Calculated properties

Formula & Space group & Method & Result \\
\hline
MnNi$_4$ & Immm, #71 & r2SCAN & min. optical phonon freq. at Γ (imag. as negative) 134.1 cm^-1 \\
NiCu$_2$Zn & P4/mmm, #123 & PBEsol & heat of formation -0.13 eV/atom \\